* Zn3Al24O40 in Cm: r2SCAN states at the Fermi level per eV per atom of its element (Zn 3d) 0.15, states at the Fermi level per eV per atom of its element (Al 3p) 0.002, states at the Fermi level per eV per atom of its element (O 2p) 0.21
* SrAu4Al4 in I4/m, tetragonal: r2SCAN states at the Fermi level per eV per atom of its element (Sr 4d) 0.38, states at the Fermi level per eV per atom of its element (Au 5d) 0.032, states at the Fermi level per eV per atom of its element (Al 3p) 0.16